First-principles data

formula & symmetry & system & theory & remark & result \\
\hline
cesium nickel oxide (Cs4Ni3O6) & P-1 & - & r2SCAN+U & - & theoretical band gap 0.8 eV \\
Cl4 F2 K2 Pa1 & C2/m & - & r2SCAN+rVV10 shifted to the HSE06 gap & - & onset of direct absorption at 1 per μm 4.43 eV; theoretical onset above band gap 1.08 eV; onset of direct absorption at 10 per μm 7.06 eV; direct absorption at 589 nm 0.00 per μm; efficiency of an ideal solar cell 0.5 μm thick by direct absorption 0.2 % \\
copper manganese ruthenium oxide (CuMnRuO6) & C2/c & - & r2SCAN+U & - & mean Bader basin volume (Cu) 9.2 Å³; mean Bader basin volume (Mn) 6.5 Å³; mean Bader basin volume (Ru) 9.3 Å³; mean Bader basin volume (O) 11.1 Å³ \\
Be1 Mn1 O6 Si2 & C2/c & - & r2SCAN+U & - & mean Bader charge (Be) 1.77 e; mean Bader charge (Mn) 1.57 e; mean Bader charge (Si) 3.34 e; mean Bader charge (O) -1.67 e \\
C17H15NO & P-1 & - & r2SCAN+rVV10 & - & energy above hull 156 meV/atom; cohesive energy 5.19 eV/atom; density 1.36 g/cm³ \\
lanthanum indium antimonide (LaInSb2) & P4/mmm & - & r2SCAN+rVV10 & metallic, and in good metals electrons carry most of the heat & bulk over shear modulus 3.27; longitudinal sound speed 3.35 km/s; transverse sound speed 1.56 km/s; mean sound speed 1.76 km/s; Debye temperature 173 K; minimum lattice thermal conductivity 0.39 W/(m K) \\
Cs2AgAu & Amm2 & - & DFT (r2SCAN) & - & nearest neighbours (Ag–Au) 2.85 Å; nearest neighbours (Cs–Ag) 3.59 Å; nearest neighbours (Cs–Au) 3.63 Å \\
barium copper phosphide (BaCuP) & Cmcm & - & r2SCAN+rVV10 & - & states at the Fermi level 0.008 per eV per atom \\
potassium palladium uranium oxide (K2PdU3O12) & R-3m & - & DFT (r2SCAN) & - & electrons per atom (filled shells, K 3p) 6.0; band centre from the valence band top (filled shells, K 3p) -12.74 eV; electrons per atom (filled shells, Pd 4d) 7.7; band centre from the valence band top (filled shells, Pd 4d) -3.76 eV; electrons per atom (filled shells, U 6d) 1.7; band centre from the valence band top (filled shells, U 6d) -3.40 eV \\
calcium titanium nickel arsenide (Ca2TiNi3As4) & P-4m2 & - & DFT (r2SCAN) & - & mean Bader basin volume (Ca) 13.3 Å³; mean Bader basin volume (Ti) 11.5 Å³; mean Bader basin volume (Ni) 14.6 Å³; mean Bader basin volume (As) 22.2 Å³ \\
HgRh(SO4)2 & P-1 & - & hybrid DFT (HSE06) & - & sizes of the largest moments within atomic spheres (Hg) 0.37 μB \\
sodium calcium manganese bromide (NaCaMnBr5) & C2/c & - & r2SCAN+U+rVV10 & - & formation energy -1.7 eV/atom \\
intermetallic AgAu7Ga3 & C2/m & - & DFT (r2SCAN) & - & mean Bader charge (Ag) 0.27 e; mean Bader charge (Au) -0.36 e; mean Bader charge (Ga) 0.75 e \\
Na4O(CO3) & P1 & - & r2SCAN shifted to the HSE06 gap & - & onset of direct absorption at 1 per μm 3.40 eV; theoretical onset above band gap 0.13 eV; onset of direct absorption at 10 per μm 4.52 eV; direct absorption at 589 nm 0.00 per μm; efficiency of an ideal solar cell 0.5 μm thick by direct absorption 1.6 % \\
lanthanum iridium platinum selenide (La4IrPtSe2) & P2/m & 193Ir Mössbauer spectroscopy & r2SCAN+rVV10 & - & isomer shift against Ir metal (Ir) 3.76 mm/s \\
potassium strontium plutonium chloride (KSrPuCl6) & P-31c & - & hybrid DFT (HSE06) & - & theoretical least direct gap 3.71 eV \\